DFT results

Ru₂LaBaGe₂ [P4mm, no. 99] by DFT (r2SCAN) -> unscreened Drude plasma frequency ħω_p 2.32 eV, lowest bulk plasmon energy 12.08 eV, total solar absorptance of an opaque surface 53 %, T_vis of a 10 nm film 30 %, width of the hyperbolic frequency range 0.00 eV, average interband contribution to Im(ε) in the 800–2500 nm range 20
YSn2Te4 [Cmcm] by r²SCAN+rVV10 -> unscreened Drude plasma frequency ħω_p 2.68 eV, minimum Drude plasma frequency over polarization directions 2.16 eV, lowest bulk plasmon energy 15.14 eV, total solar absorptance of an opaque surface 55 %, T_vis of a 10 nm film 22 %, width of the hyperbolic frequency range 0.00 eV
Al₄Pt₃Y₂Si [P-4m2, no. 115] by DFT (r2SCAN) -> unscreened Drude plasma frequency ħω_p 4.74 eV, minimum Drude plasma frequency over polarization directions 2.54 eV, lowest bulk plasmon energy 16.13 eV, plasmonic quality factor −ε1/ε2 at 633 nm 0.22, total solar absorptance of an opaque surface 38 %, T_vis of a 10 nm film 29 %
In₅TaHf₆ [Cmmm, no. 65] by DFT (r2SCAN) -> unscreened Drude plasma frequency ħω_p 2.59 eV, minimum Drude plasma frequency over polarization directions 2.45 eV, lowest bulk plasmon energy 14.34 eV, total solar absorptance of an opaque surface 44 %, T_vis of a 10 nm film 22 %, width of the hyperbolic frequency range 0.00 eV
BiY₆P₂Te₃ [C2/m, no. 12] by r²SCAN+rVV10 -> unscreened Drude plasma frequency ħω_p 2.50 eV, minimum Drude plasma frequency over polarization directions 2.01 eV, lowest bulk plasmon energy 15.94 eV, total solar absorptance of an opaque surface 62 %, T_vis of a 10 nm film 52 %, width of the hyperbolic frequency range 0.14 eV
Sn₂Ca₆NS [Fm-3m, no. 225] by r²SCAN+rVV10 -> unscreened Drude plasma frequency ħω_p 2.63 eV, lowest bulk plasmon energy 6.02 eV, total solar absorptance of an opaque surface 69 %, T_vis of a 10 nm film 42 %, average interband contribution to Im(ε) in the 800–2500 nm range 2.7
Cr2GeS4 [Fd-3m] by DFT (r2SCAN) -> unscreened Drude plasma frequency ħω_p 1.93 eV, lowest bulk plasmon energy 20.69 eV, total solar absorptance of an opaque surface 67 %, T_vis of a 10 nm film 49 %, average interband contribution to Im(ε) in the 800–2500 nm range 9.0
MgLa₅ [P-62m, no. 189] by DFT (r2SCAN) -> unscreened Drude plasma frequency ħω_p 2.84 eV, minimum Drude plasma frequency over polarization directions 2.76 eV, lowest bulk plasmon energy 9.93 eV, plasmonic quality factor −ε1/ε2 at 633 nm 0.76, total solar absorptance of an opaque surface 28 %, T_vis of a 10 nm film 21 %
Pt₂PdSr [R-3m, no. 166] by DFT (r2SCAN) -> unscreened Drude plasma frequency ħω_p 3.27 eV, minimum Drude plasma frequency over polarization directions 1.72 eV, plasmonic quality factor −ε1/ε2 at 633 nm 0.35, total solar absorptance of an opaque surface 38 %, T_vis of a 10 nm film 23 %, width of the hyperbolic frequency range 0.00 eV
CuTi₃O [Cmcm, no. 63] by DFT (r2SCAN) -> unscreened Drude plasma frequency ħω_p 2.86 eV, minimum Drude plasma frequency over polarization directions 1.76 eV, lowest bulk plasmon energy 15.25 eV, plasmonic quality factor −ε1/ε2 at 633 nm 0.08, total solar absorptance of an opaque surface 43 %, T_vis of a 10 nm film 24 %
Ga₂AgSr [R-3m, no. 166] by DFT (r2SCAN) -> unscreened Drude plasma frequency ħω_p 4.73 eV, minimum Drude plasma frequency over polarization directions 2.54 eV, lowest bulk plasmon energy 11.73 eV, plasmonic quality factor −ε1/ε2 at 633 nm 0.48, total solar absorptance of an opaque surface 42 %, T_vis of a 10 nm film 45 %
InZn₂Rh₄Fe [P4/mmm, no. 123] by DFT (r2SCAN) -> unscreened Drude plasma frequency ħω_p 4.78 eV, minimum Drude plasma frequency over polarization directions 4.64 eV, lowest bulk plasmon energy 13.31 eV, total solar absorptance of an opaque surface 42 %, T_vis of a 10 nm film 19 %, width of the hyperbolic frequency range 0.00 eV
PdRhYSi₂ [I-4m2, no. 119] by DFT (r2SCAN) -> unscreened Drude plasma frequency ħω_p 4.05 eV, minimum Drude plasma frequency over polarization directions 3.23 eV, lowest bulk plasmon energy 16.44 eV, plasmonic quality factor −ε1/ε2 at 633 nm 0.46, total solar absorptance of an opaque surface 41 %, T_vis of a 10 nm film 35 %
Ga₂Ba₃Ge₄ [C2/m, no. 12] by DFT (r2SCAN) -> unscreened Drude plasma frequency ħω_p 2.96 eV, minimum Drude plasma frequency over polarization directions 2.57 eV, lowest bulk plasmon energy 11.29 eV, total solar absorptance of an opaque surface 58 %, T_vis of a 10 nm film 31 %, width of the hyperbolic frequency range 0.00 eV
Al₁₁RhLa [C2/m, no. 12] by DFT (r2SCAN) -> unscreened Drude plasma frequency ħω_p 5.46 eV, minimum Drude plasma frequency over polarization directions 4.32 eV, lowest bulk plasmon energy 15.22 eV, plasmonic quality factor −ε1/ε2 at 633 nm 0.74, total solar absorptance of an opaque surface 25 %, T_vis of a 10 nm film 14 %
Zn₂CuMg₄ [R-3m, no. 166] by DFT (r2SCAN) -> unscreened Drude plasma frequency ħω_p 6.98 eV, minimum Drude plasma frequency over polarization directions 6.49 eV, lowest bulk plasmon energy 11.60 eV, plasmonic quality factor −ε1/ε2 at 633 nm 0.59, total solar absorptance of an opaque surface 23 %, T_vis of a 10 nm film 16 %
Cu₃BaS₃ [R-3, no. 148] by DFT (r2SCAN) -> unscreened Drude plasma frequency ħω_p 2.14 eV, minimum Drude plasma frequency over polarization directions 1.09 eV, lowest bulk plasmon energy 1.41 eV, spectral width of the transmission window above the plasmon 0.54 eV, total solar absorptance of an opaque surface 69 %, T_vis of a 10 nm film 81 %
Zn₄CaSr [Imm2, no. 44] by DFT (r2SCAN) -> unscreened Drude plasma frequency ħω_p 4.11 eV, minimum Drude plasma frequency over polarization directions 3.73 eV, lowest bulk plasmon energy 10.97 eV, plasmonic quality factor −ε1/ε2 at 633 nm 0.35, total solar absorptance of an opaque surface 34 %, T_vis of a 10 nm film 25 %
ScYSbSe [R3m, no. 160] by r²SCAN+rVV10 -> unscreened Drude plasma frequency ħω_p 2.48 eV, minimum Drude plasma frequency over polarization directions 2.00 eV, lowest bulk plasmon energy 15.96 eV, interband transition threshold 0.49 eV, total solar absorptance of an opaque surface 59 %, T_vis of a 10 nm film 37 %
LaRuAl5 [P4/mmm] by DFT (r2SCAN) -> unscreened Drude plasma frequency ħω_p 4.56 eV, minimum Drude plasma frequency over polarization directions 3.71 eV, lowest bulk plasmon energy 15.01 eV, total solar absorptance of an opaque surface 44 %, T_vis of a 10 nm film 29 %, width of the hyperbolic frequency range 0.00 eV
RhHf₃ [P4/mmm, no. 123] by DFT (r2SCAN) -> unscreened Drude plasma frequency ħω_p 4.23 eV, minimum Drude plasma frequency over polarization directions 3.92 eV, lowest bulk plasmon energy 17.31 eV, plasmonic quality factor −ε1/ε2 at 633 nm 0.05, total solar absorptance of an opaque surface 40 %, T_vis of a 10 nm film 22 %
TaSrO₃ [P4/mbm, no. 127] by DFT (r2SCAN) -> unscreened Drude plasma frequency ħω_p 4.96 eV, lowest bulk plasmon energy 2.28 eV, spectral width of the transmission window above the plasmon 0.08 eV, plasmonic quality factor −ε1/ε2 at 633 nm 4.1, total solar absorptance of an opaque surface 35 %, T_vis of a 10 nm film 90 %
InZnAu₄Sc₂ [R-3m, no. 166] by DFT (r2SCAN) -> unscreened Drude plasma frequency ħω_p 5.35 eV, lowest bulk plasmon energy 11.47 eV, plasmonic quality factor −ε1/ε2 at 633 nm 0.77, total solar absorptance of an opaque surface 32 %, T_vis of a 10 nm film 39 %, width of the hyperbolic frequency range 0.00 eV
Pt₄ScCa₂Ge₃ [P-4m2, no. 115] by DFT (r2SCAN) -> unscreened Drude plasma frequency ħω_p 3.20 eV, minimum Drude plasma frequency over polarization directions 3.02 eV, lowest bulk plasmon energy 14.39 eV, total solar absorptance of an opaque surface 46 %, T_vis of a 10 nm film 37 %, width of the hyperbolic frequency range 0.00 eV
Zr₃La₅N₈ [R-3m, no. 166] by DFT (r2SCAN) -> unscreened Drude plasma frequency ħω_p 4.56 eV, minimum Drude plasma frequency over polarization directions 4.40 eV, lowest bulk plasmon energy 1.70 eV, spectral width of the transmission window above the plasmon 0.00 eV, total solar absorptance of an opaque surface 55 %, T_vis of a 10 nm film 76 %
BaRhPdSb2 [P4/nmm] by DFT (r2SCAN) -> unscreened Drude plasma frequency ħω_p 4.05 eV, minimum Drude plasma frequency over polarization directions 1.17 eV, lowest bulk plasmon energy 12.32 eV, plasmonic quality factor −ε1/ε2 at 633 nm 0.28, total solar absorptance of an opaque surface 45 %, T_vis of a 10 nm film 45 %
Pt4Cu7Au [P-3m1] by DFT (r2SCAN) -> unscreened Drude plasma frequency ħω_p 6.81 eV, minimum Drude plasma frequency over polarization directions 4.66 eV, plasmonic quality factor −ε1/ε2 at 633 nm 0.90, total solar absorptance of an opaque surface 27 %, T_vis of a 10 nm film 28 %, width of the hyperbolic frequency range 0.00 eV
Ga₂AgPd₇ [I4/mmm, no. 139] by DFT (r2SCAN) -> unscreened Drude plasma frequency ħω_p 4.73 eV, minimum Drude plasma frequency over polarization directions 4.18 eV, plasmonic quality factor −ε1/ε2 at 633 nm 0.27, total solar absorptance of an opaque surface 38 %, T_vis of a 10 nm film 26 %, width of the hyperbolic frequency range 0.00 eV
Pt₄TiHf₃ [Pm, no. 6] by DFT (r2SCAN) -> unscreened Drude plasma frequency ħω_p 3.06 eV, minimum Drude plasma frequency over polarization directions 2.77 eV, lowest bulk plasmon energy 13.76 eV, total solar absorptance of an opaque surface 48 %, T_vis of a 10 nm film 24 %, width of the hyperbolic frequency range 0.00 eV
Al₄Ag₅Ca₂ [Fmmm, no. 69] by DFT (r2SCAN) -> unscreened Drude plasma frequency ħω_p 4.20 eV, minimum Drude plasma frequency over polarization directions 3.98 eV, lowest bulk plasmon energy 9.30 eV, plasmonic quality factor −ε1/ε2 at 633 nm 0.75, total solar absorptance of an opaque surface 32 %, T_vis of a 10 nm film 32 %
Ir₂La₃Ca₂ [C2/m, no. 12] by DFT (r2SCAN) -> unscreened Drude plasma frequency ħω_p 2.50 eV, minimum Drude plasma frequency over polarization directions 2.09 eV, lowest bulk plasmon energy 11.06 eV, plasmonic quality factor −ε1/ε2 at 633 nm 0.27, total solar absorptance of an opaque surface 44 %, T_vis of a 10 nm film 36 %
Al₂Ga₃Ag [C2/m, no. 12] by DFT (r2SCAN) -> unscreened Drude plasma frequency ħω_p 7.26 eV, minimum Drude plasma frequency over polarization directions 6.52 eV, lowest bulk plasmon energy 13.78 eV, plasmonic quality factor −ε1/ε2 at 633 nm 1.8, total solar absorptance of an opaque surface 13 %, T_vis of a 10 nm film 10 %